DFT results

When La6Sb4O12Te3 (No. 227) is calculated with DFT (r2SCAN), the average net Bader charge per La atom is 2.12 e, the average net Bader charge per Sb atom is 1.70 e, the average net Bader charge per O atom is -1.36 e and the average net Bader charge per Te atom is -1.08 e.
We ran DFT (r2SCAN) on SrMn3P2 (No. 12) and found that its average net Bader charge per Sr atom is 1.41 e, its average net Bader charge per Mn atom is 0.53 e and its average net Bader charge per P atom is -1.49 e.
We ran DFT (r2SCAN) on Ta3Pd7Au2 (No. 139) and found that its average net Bader charge per Ta atom is 1.60 e, its average net Bader charge per Pd atom is -0.47 e and its average net Bader charge per Au atom is -0.77 e.
We ran DFT (r2SCAN) on Ti5Zn2In (No. 139) and found that its average net Bader charge per Ti atom is 0.73 e, its average net Bader charge per Zn atom is -1.07 e and its average net Bader charge per In atom is -1.53 e.
We ran DFT (r2SCAN) on LaRhPN (No. 129) and found that its average net Bader charge per La atom is 1.73 e, its average net Bader charge per Rh atom is -0.31 e, its average net Bader charge per P atom is 0.56 e and its average net Bader charge per N atom is -1.98 e.
We ran r²SCAN+rVV10 on Ba2MnAlTe5 (Cmc21) and found that its average net Bader charge per Ba atom is 1.39 e, its average net Bader charge per Mn atom is 0.98 e, its average net Bader charge per Al atom is 1.98 e and its average net Bader charge per Te atom is -1.15 e.
We ran DFT (r2SCAN) on CeCd (No. 123) and found that its average net Bader charge per Ce atom is 1.12 e and its average net Bader charge per Cd atom is -1.12 e.
We ran DFT (r2SCAN) on Mg3IrIn3 (No. 194) and found that its average net Bader charge per Mg atom is 1.51 e, its average net Bader charge per Ir atom is -3.57 e and its average net Bader charge per In atom is -0.32 e.
We ran r²SCAN+U+rVV10 on Fe2RhI8 (No. 8) and found that its average net Bader charge per Fe atom is 1.06 e, its average net Bader charge per Rh atom is 0.31 e and its average net Bader charge per I atom is -0.30 e.
When CrNi7 (No. 123) is calculated with DFT (r2SCAN), the average net Bader charge per Cr atom is 0.85 e and the average net Bader charge per Ni atom is -0.12 e.
When Ba2IrS (No. 11) is calculated with r²SCAN+rVV10, the average net Bader charge per Ba atom is 1.32 e, the average net Bader charge per Ir atom is -1.20 e and the average net Bader charge per S atom is -1.44 e.
We ran DFT (r2SCAN) on Bi(CO3)F (No. 189) and found that its average net Bader charge per Bi atom is 2.24 e, its average net Bader charge per C atom is 2.38 e, its average net Bader charge per O atom is -1.28 e and its average net Bader charge per F atom is -0.77 e.
We ran r²SCAN+rVV10 on Tl2CrNp2S6 (No. 12) and found that its average net Bader charge per Tl atom is 0.63 e, its average net Bader charge per Cr atom is 1.40 e, its average net Bader charge per Np atom is 1.95 e and its average net Bader charge per S atom is -1.09 e.
We ran DFT (r2SCAN) on Ba3V2O8 (No. 166) and found that its average net Bader charge per Ba atom is 1.64 e, its average net Bader charge per V atom is 2.22 e and its average net Bader charge per O atom is -1.17 e.
We ran DFT (r2SCAN) on NbGe2 (P6422) and found that its average net Bader charge per Nb atom is 0.97 e and its average net Bader charge per Ge atom is -0.48 e.
When Sr3AlP3 (No. 62) is calculated with r²SCAN+rVV10, the average net Bader charge per Sr atom is 1.42 e, the average net Bader charge per Al atom is 2.01 e and the average net Bader charge per P atom is -2.09 e.